DFT results

Formula	Space group	Case	Theory	Remark	Result
LiCaAgAl	F-43m	under 5 GPa pressure	DFT-PBEsol	-	wavenumber of the lowest-lying optical phonon at the Brillouin zone centre (negative if imaginary) 139.1 cm-1
Mo2Co	Fm-3m	at 2.5 GPa	MACE-MPA-0 (machine-learned potential)	not the ground state	V/N 15.3 Å³ per atom
ScGaTa₂O₈	Imm2	under 2.5 GPa pressure	DFT-PBE	-	maximum distance from Ta to its first-shell neighbors 2.076 Å; volume strain ε_V -1.237 %
Ge₅SiN₈	Pm	+2.25% axial strain along [010] at fixed cross-section	HSE06@PBE	-	calculated E_g 3.41 eV
MnFe3N	P4/mmm	-	DFT-PBEsol	-	unit-cell parameter a 3.773 Å; length of lattice vector c 3.661 Å; ρ_calc 7.532 g/cc; average nearest-neighbor distance 2.013 Å; shortest Mn nearest-neighbour distance 1.831 Å; maximum distance from Mn to its first-shell neighbors 1.831 Å
Hf₄CrN₅	I4/m	-	SevenNet-l3i5 (machine-learned potential)	-	bulk elastic modulus 248 GPa
LaNdH6	R-3m	-1% uniaxial strain along [11-20]	DFT-PBE	-	maximum atom-resolved spin moment 2.932 μB; E_strained − E_unstrained 0.396 meV atom⁻¹; stress along the uniaxial loading direction (positive for tension) -1.099 GPa
PdRuSi	Amm2	-	DFT-PBE	-	calculated E_g 0.00 eV
YSc₂In₂N₅	R3m	-	DFT-PBEsol	-	unit-cell parameter a 3.294 Å; length of lattice vector c 39.42 Å; ρ_calc 6.434 g/cc; average nearest-neighbor distance 2.289 Å
Ca2BiTaO6	P4/mmm	-	DFT-PBEsol	-	ΔH_f -2.33 eV atom⁻¹
Hf₂GeSiO₈	I-4	-	SevenNet-l3i5+D3(BJ) (machine-learned potential)	-	G_H 93.30 GPa; Hill-averaged Young's modulus 247.2 GPa; C11 391.9 GPa; C12 189.3 GPa; C13 156.4 GPa; C33 341.6 GPa
HfVNb₂N₄	P2/m	under biaxial strain of +1.6% in the (100) plane	PET-OMAD-S (machine-learned potential)	-	E_strained − E_unstrained 6.607 meV atom⁻¹; ⟨σ_∥⟩ (tension positive) 6.043 GPa
Ba₂SiMnS₆	P-3m1	-	DFT-PBEsol	-	maximum atom-resolved spin moment 2.722 μB
CoPdSi₂	P2₁	+3% [010] uniaxial strain	PET-OMat-S (machine-learned potential)	-	V/N 12.7 Å³ per atom
HfZr₂CN₂	P3m1	-	DFT-PBEsol	-	DOS near E_F (about ±0.2 eV) 0.283 states/eV per atom
BiSBr	-	sheet, -0.75% biaxial strain in its plane	DFT-PBE	-	average electron effective mass 0.15 m0
TaW₂Mo	C2/c	-	PET-OMat-S (machine-learned potential)	-	G_H 101.4 GPa; Hill-averaged Young's modulus 269.1 GPa; ω_max(Γ) of the simulation cell 239.8 cm-1; total energy minus that of the C2/m configuration in which 44% of pairs are unlike 0.114 meV atom⁻¹; Poisson's ratio (Hill) 0.327; longitudinal wave velocity of the polycrystalline aggregate 4.931 km/s
kesterite Cu₂ZnSnSe₄	I-4	(001) biaxial strain, ε_∥ = -2.25%, ε_⊥ = 0	DFT-PBEsol	doubtful	⟨σ_∥⟩ (tension positive) -3.768 GPa
In₂GaN₃	Pm	-1.2% [010] uniaxial strain	GFN1-xTB (tight binding)	-	V/N 15.6 Å³ per atom
Ti₄ZnPbC₂	P-6m2	-1% [11-20] uniaxial strain	DFT-PBE	-	E_strained − E_unstrained 1.159 meV atom⁻¹; stress along the uniaxial loading direction (positive for tension) -2.474 GPa
Mg3Ag13	P4mm	-3% biaxial strain in the (001) plane	DFT-PBEsol	-	calculated E_g 0.00 eV
Mg₂Cd₃Zn₃O₈	P3m1	+2.4% axial strain along [0001] at fixed cross-section	PBE0@PBE	-	calculated E_g 2.36 eV
Ti₂N₂O	Cmc2₁	+1% [100] uniaxial strain	DFT-PBEsol	-	maximum distance from Ti to its first-shell neighbors 1.916 Å; mean transverse strain ε_trans -0.444 %
Cs₂CdHgCl₆	Fm-3m	-	LDA (VWN)	doubtful: the gap is so narrow that the bands may be inverted	hole effective mass m_h* harmonically averaged over directions 0.560 m0